Simulation summary

Crystal  Method  Remark  Energy penalty for substitutional occupancy by Cl relative to its most stable state there [eV]  Energy of the Cl–vacancy complex on Ir sites above the most stable Cl configuration there [eV]  Excess energy of interstitial or interstitialcy Cl over the most favorable Cl state there [eV]
intergranular chlorine diffusion along the Σ3(112)[11̄0] symmetrical tilt boundary in fcc iridium  r2SCAN meta-GGA  this method missed its lab check  0.00  0.57  2.00